Calculated properties

Formula  Symmetry  Case  Method  Result
PdNi3GeSi3  R3  Li substituting for Pd, 1 in 4  r2SCAN meta-GGA  lattice constant a 6.412 Å; lattice constant c 8.273 Å; mean distance from the doped site to its 13 nearest neighbours 2.618 Å; change in volume per atom -0.523 %
monoclinic Fe7Ni2Pt3  P2/m, #10  Co substituting for Fe (site 4 of 5), 1/14 substitution  DFT (PBEsol)  lattice constant a 5.144 Å; lattice constant b 3.675 Å; lattice constant c 8.178 Å; mean distance from the doped site to its 12 nearest neighbours 2.568 Å; change in volume per atom -0.143 %
monoclinic Ca6SeTe5  C2/m, #12  -  r2SCAN meta-GGA  lattice constant a 7.729 Å; lattice constant b 13.38 Å; lattice constant c 7.724 Å
monoclinic Au4Ga2Y3  C2/m, #12  -  r2SCAN meta-GGA  lattice constant a 10.61 Å; lattice constant b 4.534 Å; lattice constant c 8.645 Å; density 10.52 g/cm³; mean distance to the nearest neighbour 2.729 Å; β of the conventional cell 115.0 °
K2SrThSe4  P2/m  -  HSE06 hybrid DFT  lattice constant a 7.666 Å; lattice constant b 4.413 Å; lattice constant c 8.048 Å
TiRhCu2  I4/mmm  Zr substituting for Ti, 1 in 9  r2SCAN meta-GGA  lattice constant a 3.592 Å; lattice constant c 8.178 Å; mean distance from the doped site to its 12 nearest neighbours 2.708 Å; change in volume per atom 1.290 %
cubic Co2FeGa  Fm-3m, #225  Sc substituting for Fe, 1/8 substitution  DFT (PBEsol)  lattice constant a 5.666 Å; mean distance from the doped site to its 8 nearest neighbours 2.524 Å; change in volume per atom 1.588 %
monoclinic Fe5MnNi6  C2/m, #12  -  DFT (PBEsol)  lattice constant a 12.15 Å; lattice constant b 4.937 Å; lattice constant c 4.312 Å; density 8.810 g/cm³; mean distance to the nearest neighbour 2.455 Å; β of the conventional cell 90.64 °